Computed values

Crystal; Space group; Functional; Result
RhPdPt2; No. 166; r2SCAN; "size of the spin moment per rhodium atom with spin-orbit interaction included 0.88 μB; size of the spin moment per palladium atom with spin-orbit interaction included 0.28 μB; size of the spin moment per platinum atom with spin-orbit interaction included 0.33 μB; total spin moment (SOC included) 1.77 μB per formula unit"
VInSn4; No. 124; r2SCAN; size of the spin moment per vanadium atom with spin-orbit interaction included 1.81 μB
Cs3TlU2Se6; No. 12; r²SCAN+rVV10; size of the spin moment per uranium atom with spin-orbit interaction included 1.83 μB
LiPu2F8; No. 12; r2SCAN; size of the spin moment per plutonium atom with spin-orbit interaction included 3.90 μB
Rb3NaU3S8; No. 166; r²SCAN+rVV10; "size of the spin moment per uranium atom with spin-orbit interaction included 1.78 μB; total spin moment (SOC included) 5.67 μB per formula unit"
Cs2SrVI6; Fm-3m; r²SCAN+U+rVV10; size of the spin moment per vanadium atom with spin-orbit interaction included 2.68 μB
UReB3; No. 194; r2SCAN; size of the spin moment per uranium atom with spin-orbit interaction included 0.06 μB
Rb2TlPbF6; No. 5; r2SCAN; size of the spin moment per thallium atom with spin-orbit interaction included 0.18 μB
ZnCr2Te4; No. 227; r²SCAN+rVV10; "size of the spin moment per chromium atom with spin-orbit interaction included 3.12 μB; total spin moment (SOC included) 6.02 μB per formula unit"
SrAuVTe3; No. 11; r²SCAN+rVV10; "size of the spin moment per vanadium atom with spin-orbit interaction included 2.31 μB; total spin moment (SOC included) 2.16 μB per formula unit"
InNpI4; No. 15; r²SCAN+rVV10; "size of the spin moment per neptunium atom with spin-orbit interaction included 3.71 μB; total spin moment (SOC included) 3.89 μB per formula unit"
CeMnI6; No. 162; r²SCAN+U+rVV10; "size of the spin moment per manganese atom with spin-orbit interaction included 4.59 μB; total spin moment (SOC included) 5.00 μB per formula unit"
Cs2K2OsO4; No. 12; r2SCAN; size of the spin moment per osmium atom with spin-orbit interaction included 0.78 μB
Cu2MnTe2; F-43m; r2SCAN; size of the spin moment per manganese atom with spin-orbit interaction included 4.25 μB
Sc4ZnC2Sb; No. 187; r2SCAN; "size of the spin moment per zinc atom with spin-orbit interaction included 0.18 μB; total spin moment (SOC included) 1.21 μB per formula unit"
Zn4MnTe4Se; No. 82; r²SCAN+rVV10; size of the spin moment per manganese atom with spin-orbit interaction included 4.34 μB